DFT results

r²SCAN predicts that YSc₂Pd₄Zn (R3̄m) has a formation enthalpy of -0.8 eV/atom. mBEEF predicts that a neutral Sn-on-Ge antisite (site 5 of 7) in SnGe11 (Pmm2) (24-atom cell) has a DOS within ~0.4 eV of E_F of 0.027 states/eV per atom. BEEF-vdW predicts that Ag₂CuGa₂ (I4mm) has a computed band gap of 0.0 eV. GGA-PBEsol gives a (110) slab of MnFe₂PdNi₂ (P4mm) (film thickness 7.4 Å) a specific surface energy of 2.2 J m⁻². r²SCAN predicts that a (112̄0) slab of La₂GaAl₂Ge (P6̄m2) (film thickness 4.3 Å) has a DOS within ~0.2 eV of E_F of 0.832 states/eV per atom. r²SCAN+SOC gives arsenic incorporated on the phosphorus sublattice in BaIr₈P₄ (P1̄) (1 out of 8) a DOS within ~0.4 eV of E_F of 0.396 states/eV per atom. HSE predicts that neutral interstitial oxygen in Ni₃CuAl₄ (Im3̄m) (periodic cell with 32 atoms) has a DOS within ~0.4 eV of E_F of 0.225 states/eV per atom. LDA predicts that a (110) slab of IrNi₃ (P4/mmm) (film thickness 9.2 Å) has a total magnetic moment per atom of 0.4 μB/atom. PET-OMAD-S (machine-learned potential) gives Si8C2Sn5Ge (Amm2) a shear modulus (VRH average) of 36.88 GPa, a Hill Young's modulus E_H of 95.05 GPa, a maximum phonon frequency at Γ (simulation cell) of 697.2 1/cm, an isotropic Poisson ratio (VRH) of 0.289, a longitudinal sound velocity v_l (polycrystalline) of 5.232 km/s and a transverse elastic wave velocity in the polycrystal of 2.852 km/s. mBEEF predicts that a (010) slab of In₅PAs₄ (Imm2) (film thickness 10.7 Å) (remark: doubtful: it includes the strain energy of another functional's geometry) has a specific surface energy of 0.5 J m⁻². r²SCAN gives Cr4Fe5 (I4/mmm) a DOS within ~0.2 eV of E_F of 0.621 states/eV per atom, a spin polarization near E_F of 25.44 % and a maximum atom-resolved spin moment of 2.587 μB. MN12-L predicts that Re substituting for Cu in TiCu2Al (Fm-3m) (25% Re) has a DOS within ~0.4 eV of E_F of 0.491 states/eV per atom.